formula	system	theory	remark	piezoelectric modulus d33 [pm/V]	piezoelectric modulus d31 [pm/V]	piezoelectric modulus d15 [pm/V]	d33,f (clamped film, along c) [pm/V]
wurtzite AlN alloyed with La at 8.33% of cation sites, with La filling contiguous (0001) planes in turn	stress-free, Al44La4N48 cell, single domain	r2SCAN+rVV10	this method missed its lab check	6.7	-2.7	-5.8	4.92